tetragonal FeIr6Pt (P4/mmm), neutral missing Ir atom (next to 2 Fe, 8 Ir and 2 Pt), periodic cell with 32 atoms
functional: HISS
remark: doubtful
net spin magnetization integrated over the cell: 13.85 μ_B

monoclinic FeC6N6H8O2 (C2/m), Si on the N site (next to 2 C), 1/12 substitution
functional: vdW-DF2
calculated largest energy gap near the Fermi level: 0.900 eV
calculated gap between the highest occupied and lowest unoccupied levels: 0.030 eV